First-principles data

amorphous In-Ga-Zn oxide (In:Ga:Zn = 1:3:2), Zn atom (bonded to 4 O; 2.50 Å from the defect) at interstitial H (charge -1; as a hydroxyl; nearest metals Ga at 2.4 Å, Zn at 2.5 Å, Zn at 2.5 Å, Zn at 2.7 Å and Ga at 2.7 Å) | HSE06 on r²SCAN geometries (remark: such values missed their lab check; a learned potential made the glass; metals trap two of the electrons, and in HSE06 such forms are almost never as stable as charge +1; includes a lasting rearrangement of the glass) | C_Q(⁶⁷Zn) -19.1 MHz
low-density non-crystalline InGaZnO4 (mass density 4.75 g/cm³), Zn atom (bonded to 3 O and 1 H; to 3 O without the defect; 1.83 Å from the defect) at interstitial H (charge -1; as H on metal; nearest metals Ga at 1.7 Å, Zn at 1.8 Å, Ga at 3.1 Å, In at 3.4 Å and In at 3.5 Å) | LAK on r²SCAN geometries (remark: such values missed their lab check; a learned potential made the glass; usually not the lowest form at this charge; the sign means little, as η is near 1) | C_Q(⁶⁷Zn) 49.9 MHz
a-InGaZnO (In:Ga:Zn = 5:1:6), Zn atom (bonded to 5 O; 3.88 Å from the defect) at interstitial H (charge -1; as H on metal; nearest metals Ga at 1.6 Å, Ga at 2.4 Å, Zn at 2.4 Å, Zn at 2.9 Å and In at 3.2 Å) | LAK on r²SCAN geometries (remark: such values missed their lab check; a learned potential made the glass; usually not the lowest form at this charge; the sign means little, as η is near 1) | C_Q(⁶⁷Zn) 27.0 MHz
amorphous In-Ga-Zn oxide (In:Ga:Zn = 2:1:2), Zn atom (bonded to 4 O at 1.93 to 2.10 Å), defect-free, quenched sample 2 | r²SCAN (remark: such values missed their lab check; a learned potential made the glass) | C_Q(⁶⁷Zn) -16.8 MHz | EFG asymmetry parameter η 0.72
a-GaZnO (Ga:Zn = 1:2), Zn atom (bonded to 4 O; 3.98 Å from the defect) at interstitial H (charge -1; as a hydroxyl; nearest metals Ga at 2.3 Å, Zn at 2.4 Å, Ga at 2.7 Å, Ga at 2.8 Å and Zn at 2.9 Å) | HSE06 on r²SCAN geometries (remark: such values missed their lab check; a learned potential made the glass; metals trap two of the electrons, and in HSE06 such forms are almost never as stable as charge +1) | C_Q(⁶⁷Zn) 16.3 MHz
amorphous In-Ga-Zn oxide (In:Ga:Zn = 2:1:3), Zn atom (bonded to 4 O at 1.88 to 2.09 Å), defect-free, quenched sample 2 | HSE06 on r²SCAN geometries (remark: such values missed their lab check; a learned potential made the glass) | C_Q(⁶⁷Zn) -25.7 MHz
a-InGaZnO (In:Ga:Zn = 1:3:6), Zn atom (bonded to 4 O; 3.87 Å from the defect) at an O vacancy (charge 0; the missing O was bonded to 1 In, 2 Ga and 1 Zn; nearest metals Ga at 1.7 Å, Ga at 1.7 Å, Zn at 1.8 Å, In at 2.7 Å and Ga at 3.2 Å) | HSE06 on r²SCAN geometries (remark: such values missed their lab check; a learned potential made the glass) | C_Q(⁶⁷Zn) 23.3 MHz
a-InGaZnO (In:Ga:Zn = 3:1:2), Zn atom (bonded to 4 O at 1.92 to 2.00 Å), melt-quench model no. 4, without defects | HSE06 on r²SCAN geometries (remark: such values missed their lab check; a learned potential made the glass) | C_Q(⁶⁷Zn) 13.1 MHz